Calculated properties

We ran DFT-r2SCAN on CoNi (space group R3̄m) and found that its magnetization M is 1.23 μB/atom. Experimentally, Co0.5Ni0.5 (alloy, fcc, Fm-3m) has a saturation moment per atom of 1.173 μB (298 K).
When YScAlN₃ (space group P3m1) ([11̄00] axis strained uniaxially by +1.6%) is calculated with DFT (LDA), the directionally averaged hole effective mass (harmonic mean) is 0.425 mₑ.
When Ag₅In₃Sn₄ (space group Pmm2) is calculated with PET-OMat-S (machine-learned potential), the cell volume per atom is 23.0 Å^3/atom.
When Ta₂CrMoP₄ (space group Pm) is calculated with DFT-PBEsol (remark: doubtful), the average DOS within approximately ±0.2 eV of the Fermi level is 0.546 states/eV per atom.
When rock-salt ZnS is calculated with DFT-PBEsol, the calculated density is 5.111 g/cc, the mean nearest-neighbor separation is 2.511 Å, the a-axis lattice constant is 5.022 Å and the avg. NN distance at the Zn site (6 neighbors) is 2.511 Å. When ZnS (wurtzite 2H, P63mc) is measured, the density is 4.084 g/cm³ (X-ray density).
When ordered Si₀.₅Sn₀.₅ (space group P6₃mc) is calculated with DFT-HSE06, the calculated E_gap is 0.73 eV.
We ran WC on Ba₂TiRuO₆ (space group P4/mmm) ((001) in-plane biaxial strain of -1.5%) (remark: doubtful) and found that its magnetization M is 0.00 μB/atom.
When ordered Hg₀.₅Zn₀.₅S (space group P3m1) is calculated with SevenNet-l3i5 (machine-learned potential) (remark: without LO-TO splitting), the highest phonon wavenumber at q = 0 (without LO–TO splitting) is 310 cm-1.
We ran DFT-PBEsol on RuNbO₄ (space group Cmmm) and found that its magnetization M is 0.16 μB/atom.
When SnTe₂ (space group Fd3̄m) is calculated with PET-OMat-S (machine-learned potential) (remark: without LO-TO splitting), the highest phonon wavenumber at q = 0 (without LO–TO splitting) is 153 cm-1.
We ran SevenNet-l3i5+D3(BJ) (machine-learned potential) on SrCd₃O₄ (space group R3̄m) and found that its cell volume per atom is 14.1 Å^3/atom.
When Na₂Ta₂O₃S₃ (space group R3) is calculated with DFT-PBE, the cell volume per atom is 16.8 Å^3/atom.
We ran DFT-PBEsol on cubic KNbO₃ ((001) in-plane biaxial strain of +0.75%) (remark: without LO-TO splitting) and found that its highest phonon wavenumber at q = 0 (without LO–TO splitting) is 487 cm-1. As measured, unstrained KNbO3 (cubic, Pm-3m) has a highest zone-centre phonon of 826 cm⁻¹ (710 K, LO3 mode, IR reflectance).
We ran LAK on elpasolite Cs₂AgSbCl₆ and found that its calculated E_gap is 1.94 eV.
We ran PET-MAD-S 1.6 (machine-learned potential) on YHfCu₂Si₄ (space group P4mm) and found that its elastic tensor component C44 is 96.95 GPa.
We ran GFN1-xTB (tight binding) on 6H-SiC (space group P6₃mc) ((101̄0) in-plane biaxial strain of +2%) and found that its directionally averaged hole effective mass (harmonic mean) is 0.985 mₑ. Experimentally, unstrained SiC (6H, P63mc) has a hole mass of 1 m_e.
We ran PBE+D3(BJ) on BiVS₄ (space group P6̄m2) ([11̄00] axis strained uniaxially by -2.4%) and found that its cell volume per atom is 19.9 Å^3/atom.
We ran PET-MAD-S 1.6 (machine-learned potential) on NaSr2SiI (space group P4mm) and found that its lowest optical-branch frequency at the BZ center (negative for an imaginary mode) is 44.20 cm-1.
When AlInGa4As6 (space group Cm) (+3.6% biaxial strain in the (001) plane) is calculated with DFT-PBE, the cell volume per atom is 26.5 Å^3/atom.
We ran DFT-PBE on TiTa₂IrCo₈ (space group Cm) and found that its a-axis lattice constant is 8.942 Å, its lattice parameter b is 5.197 Å, its cell parameter along the c axis is 6.316 Å, its calculated density is 12.15 g/cc, its mean nearest-neighbor separation is 2.545 Å and its lattice angle β of the conventional cell is 90.22 deg.
We ran DFT-PBEsol on Ag2AuSn (space group P3m1) (+1% biaxial strain in the (0001) plane) and found that its mean Fermi velocity ⟨v_F⟩ is 10.54 10⁵ m/s, its E_strain is 0.900 meV atom⁻¹ and its mean in-plane stress (negative in compression) is 0.839 GPa.
We ran DFT-PBEsol on MgAgN (space group F-43m) and found that its cell volume per atom is 13.5 Å^3/atom.
When Sr₂ZrRuO₆ (space group I4/m) (under biaxial strain of +3.6% in the (001) plane, other dimensions fixed) is calculated with MACE-MPA-0 (machine-learned potential), the E_strain is 34.22 meV atom⁻¹ and the mean in-plane stress (negative in compression) is 10.51 GPa.
We ran PBE+D3(BJ) on MoWS₂Se₂ (space group P6̄m2) and found that its cell volume per atom is 18.5 Å^3/atom.